Calculated properties

free-standing ML h-BN containing the Sb_B–H adatom complex was studied in r²SCAN+rVV10 (remark: depends on the cell's size; not checked against measurements), where its formation energy when neutral (from solid Sb, H2 gas and α-B) equals 5.06 eV.
Mo-site Ga in free-standing 2H-MoSe2 single layer was studied in DFT-HSE06 (remark: not checked against measurements), where its formation energy when neutral (from solid Ga and bcc Mo) equals 4.14 eV.
Within DFT-HSE06, Co_Mo with an adjacent Te vacancy in freestanding single-layer 2H-MoTe2 (remark: a hybrid suits the metal reservoir poorly; a lower bound, as the guest's own compounds aren't counted; not checked against measurements) is found to have a neutral-state formation energy at Mo-rich chemical potentials, with hexagonal close-packed cobalt as the Co source of 2.86 eV and a neutral-state formation energy at Te-rich chemical potentials, with hexagonal close-packed cobalt as the Co source of 2.36 eV.
free-standing phosphorene monolayer with Al at one P site was studied in r²SCAN+rVV10 (remark: not checked against measurements), where its formation energy when neutral (from fcc Al and black P) equals 0.32 eV and its neutral-defect formation energy (μ_P from the host monolayer, other species from elemental references) equals 0.41 eV.
an outer-sublayer N site substituted by C in suspended monolayer MoSi2N4 was studied in rev-vdW-DF2 (remark: depends on the cell's size; not checked against measurements), where its formation energy when neutral (from graphite and N2 gas) equals 3.33 eV.
F on Se's site in free-standing monolayer WSe2 (2H) under 2% biaxial tension was studied in DFT-HSE06 (remark: not checked against measurements), where its ΔH_f(q = 0) vs F2 gas and solid Se equals -0.04 eV.
single Sn adatom on a freestanding 1T-PtSe2 monolayer was studied in rev-vdW-DF2 (remark: depends on the cell's size; not checked against measurements), where its formation energy of the neutral defect relative to α-Sn equals 1.03 eV.
Within DFT-HSE06, the P_S defect in freestanding single-layer 2H-MoS2 at +4% biaxial strain (remark: not checked against measurements) is found to have a formation energy when neutral (from black P and α-S) of 1.78 eV.